Q: What does LAK with a full core hole on r2SCAN geometries give for an O atom (neighbours Ga at 1.89 Å (which has 4 O), Ga at 1.90 Å (4 O), Ga at 1.96 Å (4 O)) in a-Ga-Zn-O (cation ratio Ga:Zn = 5:1) (pristine, quenched model 4, 1 eV broadening, energies calibrated against the measured ZnO peak) (remark: not checked against measurements; a learned potential made the glass)?
A: The oxygen K-edge photoabsorption cross section at peak 1 of 2 is 1.39 Mb and the X-ray absorption cross-section σ at the 2nd of 2 O K-edge peaks is 0.66 Mb.

Q: What does r2SCAN+rVV10 give for the reaction AlH2* + F* + SiH4(g) → AlH3* + SiH3F(g) at a top Al atom (originally bonded to 6 F) on six-coordinate site of α-AlF$_3$(01$\bar{1}$2) (surface unit cell of 1.92 nm²) (remark: not checked against measurements)?
A: The ΔE$_{rxn}$ for the ligand-uptake step is 1.17 eV.

Task: estimate the r2SCAN+rVV10 result for a wurtzite-type Al$_{0.67}$Sc$_{0.33}$N(0001) capacitor with Ti-terminated TiN(111) electrodes at zero bias (8 cation planes thick, ordered alloy with zigzag chains of the rarer cation, rock-salt TiN strained to fit the film, abrupt single-domain model, with Al in place of all the outermost cations at its top interface, polarized away from the top interface) (remark: the same calculation in HSE06 missed its lab check; the electrode is strained by up to 5.6%).
Answer: E$_C$ − E$_F$ at the interface that the polarisation points away from 0.71 eV, electron SBH at the interface on the head side of the polarization vector 1.81 eV, Schottky barrier for holes Φ$_{Bp}$ (P away from the contact) 2.78 eV and p-type SBH (polarization into the interface) 1.69 eV

Task: estimate the PBEsol result for polar orthorhombic (Pca21) Hf$_{0.5}$Zr$_{0.5}$O$_2$ with Sc on 3.12% of the cation sites and H on 1.56% of the anion sites (zero external stress, single Zr$_{16}$Hf$_{15}$ScO$_{63}$H SQS cell, lowest-lying free (unconstrained) switching path found, 32-f.u. cell) (remark: not checked against measurements).
Answer: ΔE$_{sw}$ (switching barrier) 53.7 meV per formula unit